First-principles data

Formula  Space group  System  Functional  Remark  Result
Bi2Sn3Te2S4  R-3m  holes  HSE06+SOC  -  highest power factor over relaxation time (300 K) 17 ×10¹⁰ W/(m K² s); highest power factor over relaxation time (600 K) 34 ×10¹⁰ W/(m K² s); highest power factor over relaxation time (900 K) 44 ×10¹⁰ W/(m K² s)
monoclinic ditantalum pentoxide  #12  -  r²SCAN  -  rms displacement along one axis at 298 K (Ta) 0.057 Å; rms displacement along one axis at 298 K (O) 0.090 Å
orthorhombic LiMnPu₂O₈  #65  -  r²SCAN  -  nearest neighbours (Mn–O) 1.85 Å; nearest neighbours (Pu–O) 1.91 Å; nearest neighbours (Li–O) 1.96 Å
Ba2HgF8  Immm  -  r²SCAN  -  field gradient's asymmetry (Ba) 0.26; field gradient Vzz (Hg) 10.7 ×10²¹ V/m²; field gradient's asymmetry (Hg) 0.20
cubic lutetium(III) nitride  #225  p-type transport  HSE06+SOC  -  Seebeck coefficient at 900 K (doping 1e+18 per cm³) 264 μV/K; Seebeck coefficient at 900 K (doping 1e+19 per cm³) 427 μV/K; Seebeck coefficient at 900 K (doping 1e+20 per cm³) 247 μV/K; Seebeck coefficient at 900 K (doping 1e+21 per cm³) 105 μV/K
hexagonal Mg₆AuGa₂  #189  -  r²SCAN  -  field gradient Vzz (Au) 15.7 ×10²¹ V/m²; field gradient's asymmetry (Au) 0.00; quadrupole coupling size (Au) 207 MHz; highest NQR line (Au) 104 MHz
monoclinic ScInS₃  #11  -  r2SCAN+SOC  -  undoped Seebeck coefficient with scattering by density of states (900 K) 429 μV/K
FeCo3  Fm-3m  -  r²SCAN  -  colour CIELAB (C*) 6
monoclinic lithium triniobate  #14  p-type transport  r2SCAN+SOC  The holes are so heavy that they may hop rather than move in bands, which the calculation assumes  highest power factor over relaxation time (300 K) 7.1 ×10¹⁰ W/(m K² s); highest power factor over relaxation time (600 K) 8.1 ×10¹⁰ W/(m K² s)
kyawthuite (bismuth antimonate)  -  -  revTPSS  -  formation energy -1.42 eV/atom
NbIrP  Pnma  -  r²SCAN  -  field gradient Vzz (Ir) 4.27 ×10²¹ V/m²; field gradient's asymmetry (Ir) 0.60
tetragonal YZrZn₂  #123  -  r²SCAN  -  universal anisotropy index 1.4